Computed values

[r2SCAN ΔSCF on r2SCAN+rVV10 geometries] bare (10-10)-oriented β-Si3N4 surface, surface Si atom (bonded to 3 N, and to O of the adsorbate; 0.3 Å above the adsorbate-free surface's top heavy atom; one of 2 alike) beside reacted acetic acid (split into C2H3O2 (on Si) and H (on N)), surface coverage 0.76 nm⁻² (remark: its lab check passed, but had no case like this; other products may be lower): core-level Si 2p3/2 binding energy (from the vacuum level of the adsorbate-free surface, calibrated to one measured line) = 108.38 eV, core-level Si 2p3/2 binding-energy shift (relative to the substrate's own line) = 0.99 eV, initial-state part of the Si 2p3/2 shift (relative to the substrate's own line) = 0.77 eV, final-state (screening) part of the Si 2p3/2 shift (relative to the substrate's own line) = 0.22 eV
[HSE06 ΔSCF on r2SCAN+rVV10 geometries] F/Si(100)-(2×1) (1 ML, one F per dimer atom), surface Si atom (bonded to F and 2 Si, and to F of the adsorbate; 1.5 Å below the adsorbate-free surface's top heavy atom; one of 2 alike) beside reacted SF6 (split into F4S (with no bond to the surface) and 2 × F (on Si)), surface coverage 0.85 nm⁻² (remark: its lab check passed, but had no case like this; other products may be lower): core-level Si 2p3/2 binding energy (from the vacuum level of the adsorbate-free surface, calibrated to one measured line) = 107.93 eV, core-level Si 2p3/2 binding-energy shift (relative to the substrate's own line) = 2.21 eV